DFT results

Task: estimate the r2SCAN result for a neutral Au-site vacancy (site 1 of 3) in CaAu6Zn6 [C2/m] (calculated in a cell of 26 atoms).
Answer: average displacement of first-nearest-neighbor atoms away from the defect site -0.011 Å and largest atomic shift in the host crystal 0.052 Å